First-principles data

Tl$_2$Si$_2$O$_5$ in Fm$\bar{3}$m
functional: DFT (r2SCAN)
density: 4.83 g/cm³
energy above competing phases: -6 meV/atom
cohesive energy: 5.40 eV/atom

LaAg2Ti2NbO9 in Fmmm
functional: r2SCANh
remark: without LO-TO splitting
top optical phonon: 942 cm-1

CuGaSiP$_2$S in P3$_1$, (10$\bar{1}$1) slab
functional: r2SCAN+rVV10
surface energy: 1.14 J/m2

SrYMgFeO$_6$ in Pc
functional: DFT (r2SCAN)
bulk modulus: 157 GPa

Na$_2$BeF$_4$ in Ama2, (111) slab
functional: DFT (r2SCAN)
surface energy: 0.46 J/m2

ZrNb$_3$N$_4$ in P$\bar{6}$m2
functional: DFT (r2SCAN)
energy of formation: -1.36 eV/atom

Ta$_2$AgB$_3$ in Pmmn
functional: r2SCAN+rVV10
volume: 11.1 Å³/atom

Li$_2$Ag in P6/mmm, (30$\bar{3}$1) slab
functional: DFT (PBEsol)
work function: 2.94 eV

Ca$_2$TiNbO$_6$ in R$\bar{3}$
functional: r2SCAN+rVV10
density: 4.49 g/cm³
energy above competing phases: 28 meV/atom
cohesive energy: 6.63 eV/atom
states at Fermi level: 0.25 per eV per atom

Na2LaSbS4 in C2
functional: DFT (r2SCAN)
electronic permittivity by r2SCAN: 6.32

Lu3Sc2Ge3 in P63/mcm
functional: DFT (PBEsol)
energy of formation: -0.87 eV/atom

CdGe$_7$Te$_8$ in R3m
functional: r2SCAN+rVV10
shear modulus: 22 GPa
Young's modulus: 56 GPa

Hf$_3$RuOs$_2$ in P$\bar{3}$m1, pair: Os Ru
functional: a learned potential
cost of the cheapest exchange of two atoms by a learned potential, in cells that it relaxed and DFT didn't: 0.01 eV
height of the lowest other order in the smallest cells, or in any if it lies clearly below the crystal, by a learned potential, in cells that it relaxed and DFT didn't: 1 meV per atom

Ca$_3$SiO in Pnma, (100) slab
functional: DFT (r2SCAN)
surface energy: 0.84 J/m2

GaAl3Te6 in Pm
functional: DFT (r2SCAN)
volume: 32.6 Å³/atom

Sr(NO3)2 in Pa-3
functional: hybrid DFT (HSE06)
remark: with a line 71% as strong at 1133 cm⁻¹
frequency of the strongest Raman line in HSE06: 186 cm⁻¹

SrLa$_2$Nb$_2$WO$_{12}$ in P2$_1$/c
functional: Boltzmann equation in r2SCAN
ratio of the best direction's lattice thermal conductivity to the worst's at 600 K by the Boltzmann equation in r2SCAN: 1.18
lattice thermal conductivity in its worst direction at 600 K by the Boltzmann equation in r2SCAN: 1.28 W/(m K)
mean width of the phonons, as a share of their frequency, at 600 K by the Boltzmann equation in r2SCAN: 5.66 %
mean lattice thermal conductivity in r2SCAN at 600 K: 1.39 W/(m K)

Nb$_{13}$Ge$_3$ in Fm$\bar{3}$, (210) slab
functional: DFT (r2SCAN)
surface energy: 2.32 J/m2

Hf$_3$TiNi$_4$Ge$_4$ in I$\bar{4}$2m, (112) slab, no spin
functional: DFT (r2SCAN)
surface energy: 2.13 J/m2

Nd$_3$MoCr$_2$B$_{12}$ in C2/m, (11$\bar{1}$) slab
functional: DFT (r2SCAN)
work function: 3.47 eV

NiVO3 in P-1, double counting: following, bands: r2scan, kelvin: 600, wavelength: 633
functional: r2SCAN+DMFT at 600 K with no U on the anions
remark: as a metal, which may be false
paramagnet's gap in DMFT's optics: 0.0 eV
reflectance at 633 nm by DMFT: 20 %
absorption coefficient at 633 nm by DMFT: 9.2 per μm
weight of the conductivity under 0.5 eV by DMFT, as a share of the bands': 24 %
solar absorptance of a metal's flat surface by DMFT: 79 %
daylight transmittance of a metal's 10 nm film by DMFT: 66 %

LiMgGa in P4/nmm
functional: DFT (r2SCAN)
net moment: 0.00 μB/atom

KYMg$_2$S$_4$ in P$\bar{3}$m1
functional: hybrid DFT (HSE06)
calculated least direct gap: 4.19 eV

wurtzite-derived Mg$_2$PN$_3$, temperature: 300, grain: 20
functional: Boltzmann equation in the hybrid HSE06
mean lattice thermal conductivity at 300 K by the Boltzmann equation in HSE06: 28.70 W/(m K)
lattice thermal conductivity in its worst direction at 300 K by the Boltzmann equation in HSE06: 23.40 W/(m K)
ratio of the best direction's lattice thermal conductivity to the worst's at 300 K by the Boltzmann equation in HSE06: 1.42
mean width of the phonons, as a share of their frequency, at 300 K by the Boltzmann equation in HSE06: 0.88 %
share of the lattice thermal conductivity that is tunnelling between modes at 300 K by the Boltzmann equation in HSE06: 1.38 %
mean lattice thermal conductivity in HSE06 at 300 K in grains of 20 nm: 8.3 W/(m K)